DFT results

compound & symmetry & method & electron mass (along a) [m_e] & electron mass (along b) [m_e] \\
\hline
Tl$_2$PbCu(NO$_2$)$_6$ & Fmmm & r2SCAN & 0.84 & 1.1 \\